Computed values

monoclinic HfO2 (space group #14), Sr–Zr complex (Sr_{Hf}–Zr_{Hf}), charge -2, atom: Zr with 7 O at 1.94 to 2.29 Å, part of the defect by PBEsol ΔSCF on r2SCAN geometries (remark: such values missed their lab check, which had only other elements) → Zr 3d core-level binding energy shift relative to substitutional Zr on the Hf site in charge state 0 -0.61 eV
monoclinic ZrO2, Cl–Y complex (Cl_{O}–Y_{Zr}), charge 0, on the O site with 3 Zr at 2.05 to 2.16 Å, atom: Zr with 6 O at 2.05 to 2.28 Å and 1 Cl at 2.44 Å, 2.4 Å from the defect by r2SCAN ΔSCF (remark: such values missed their lab check, which had only other elements) → Zr 3d core-level shift relative to the perfect crystal 0.03 eV, Zr 3d BE shift due to initial-state effects, relative to the perfect lattice 0.09 eV, final-state contribution to the Zr 3d core-level shift relative to the perfect crystal -0.06 eV
amorphous ZrO2 on amorphous Al2O3, Zr atom (bonded to 5 O at 2.05 to 2.14 Å; 2.5 Å from the defect's centre; 0.9 Å into the amorphous ZrO2 from the interface) at an O vacancy (charge -1; spin moment 1 μB; 1.9 Å into the amorphous ZrO2 from the interface) in a stack by HSE06 ΔSCF (remark: atoms' shifts narrowly missed their lab check; one small model of the interface; the mean of any spin-split line) → defect-induced shift in the Zr 3d binding energy of the same atom -2.18 eV
ZrO2/SiO2/Si(001), Zr atom (bonded to 6 O at 2.01 to 2.15 Å; bonded to the added O; 3.7 Å into the amorphous ZrO2 from the SiO2/ZrO2 interface nearest the channel's lower face) at interstitial O (charge -2; 3.2 Å into the amorphous ZrO2 from the SiO2/ZrO2 interface nearest the channel's lower face) in a stack by r2SCAN ΔSCF on HSE06 geometries (remark: atoms' shifts narrowly missed their lab check; one small model of the interface; includes a wider rearrangement of the stack; without the defect, a final state kept from drawing electrons into an empty level; a final state kept from drawing electrons into an empty level) → defect-induced shift in the Zr 3d binding energy of the same atom -0.15 eV
layer of (100)-oriented o-Hf0.5Zr0.5O2 with an amorphous SiO2 underlayer, Zr atom (bonded to 6 O at 2.07 to 2.33 Å; 2.1 Å from the defect's centre; 4.0 Å into the orthorhombic Hf0.5Zr0.5O2 from the interface) at an O vacancy (charge 0; 4.5 Å into the orthorhombic Hf0.5Zr0.5O2 from the interface) in a stack by r2SCAN ΔSCF on HSE06 geometries (remark: atoms' shifts narrowly missed their lab check; one small model of the interface; the alloy is an ordered stand-in) → defect-induced shift in the Zr 3d binding energy of the same atom -1.03 eV
a-ZrO2-coated a-SiO2, Zr atom (bonded to 5 O at 1.94 to 2.24 Å and 1 Si at 2.88 Å; 2.0 Å from the defect's centre; 1.3 Å into the amorphous ZrO2 from the interface) at an O vacancy (charge 0; 0.3 Å into the amorphous ZrO2 from the interface) in a stack by HSE06 ΔSCF (remark: atoms' shifts narrowly missed their lab check; one small model of the interface) → E_B − ⟨E_B⟩ for Zr 3d (average taken inside the amorphous ZrO2 without the defect) -0.51 eV